Computed values

r²SCAN+D3(BJ) run on trigonal ordered PtSe1.2Te0.8 (space group P3m1, no. 156), +1.5% uniaxial deformation along [11-20] finished: lattice constant a = 3.877 Å, lattice constant c = 25.24 Å, density = 9.809 g/cm³, mean distance to the nearest neighbour = 2.581 Å, shortest distance from Pt to its first shell of neighbours = 2.544 Å, longest distance from Pt to its first shell of neighbours = 2.651 Å
r²SCAN+D3(BJ) run on rhombohedral GeSbSe3 (space group R-3, no. 148), +0.5% uniaxial deformation along [1-100] finished: lattice constant a = 6.793 Å, lattice constant c = 20.23 Å, density = 5.335 g/cm³, mean distance to the nearest neighbour = 2.478 Å, shortest distance from Ge to its first shell of neighbours = 2.372 Å, longest distance from Ge to its first shell of neighbours = 2.375 Å
r²SCAN+D3(BJ) run on In5GaSe3S3 (space group P3m1), +2.25% biaxial strain in the (0001) plane finished: lattice constant a = 3.988 Å, lattice constant c = 24.26 Å, density = 4.856 g/cm³, mean distance to the nearest neighbour = 2.575 Å, shortest distance from In to its first shell of neighbours = 2.548 Å, longest distance from In to its first shell of neighbours = 2.796 Å
r2SCAN meta-GGA run on orthorhombic SnCSi (space group Imm2, no. 44), biaxially strained by +1.2% in the (001) plane finished: lattice constant a = 3.567 Å, lattice constant b = 3.736 Å, lattice constant c = 15.64 Å, density = 5.061 g/cm³, mean distance to the nearest neighbour = 2.162 Å, shortest distance from C to its first shell of neighbours = 2.032 Å
r2SCAN meta-GGA run on orthorhombic AlSc3Si2 (space group Immm, no. 71) finished: lattice constant a = 3.869 Å, lattice constant b = 4.072 Å, lattice constant c = 14.29 Å, density = 3.216 g/cm³, mean distance to the nearest neighbour = 2.737 Å, mean distance from Al to its 8 nearest neighbours = 2.758 Å
r2SCAN meta-GGA run on trigonal ordered Sn0.125Ge0.25Si0.625 (space group P3m1, no. 156) finished: lattice constant a = 3.958 Å, lattice constant c = 13.17 Å, density = 3.757 g/cm³, mean distance to the nearest neighbour = 2.406 Å
HSE06 hybrid DFT run on orthorhombic TiLaNO2 (space group I2_12_12_1, no. 24) finished: lattice constant a = 5.594 Å, lattice constant b = 5.603 Å, lattice constant c = 7.750 Å, density = 6.364 g/cm³, mean distance to the nearest neighbour = 2.070 Å
HSE06 hybrid DFT run on BaCaS2 (space group R-3m), +0.8% biaxial strain in the (0001) plane finished: lattice constant a = 4.307 Å, lattice constant c = 20.95 Å, density = 3.576 g/cm³, mean distance to the nearest neighbour = 2.990 Å, shortest distance from Ca to its first shell of neighbours = 2.937 Å, longest distance from Ca to its first shell of neighbours = 2.937 Å
r2SCAN meta-GGA run on CuPt-ordered GaAlAs2 (space group R3m), at 1.5 GPa finished: lattice constant a = 3.986 Å, lattice constant c = 19.52 Å, density = 4.573 g/cm³, mean distance to the nearest neighbour = 2.440 Å, shortest distance from Ga to its first shell of neighbours = 2.442 Å, longest distance from Ga to its first shell of neighbours = 2.443 Å
r2SCAN meta-GGA run on tetragonal Zn3Ni2Pd (space group P4/mmm, no. 123) finished: lattice constant a = 2.791 Å, lattice constant c = 9.528 Å, density = 9.398 g/cm³, mean distance to the nearest neighbour = 2.508 Å, mean distance from Zn to its 13 nearest neighbours = 2.650 Å
r2SCAN meta-GGA run on triclinic GaS2 (space group P1, no. 1) finished: lattice constant a = 3.699 Å, lattice constant c = 6.838 Å, density = 3.219 g/cm³, mean distance to the nearest neighbour = 2.181 Å, mean distance from S to its 2 nearest neighbours = 2.233 Å
r²SCAN+rVV10 run on rhombohedral Ge3Sb2SeTe5 (space group R3m, no. 160) finished: lattice constant a = 4.154 Å, lattice constant c = 63.44 Å, density = 6.193 g/cm³, mean distance to the nearest neighbour = 2.869 Å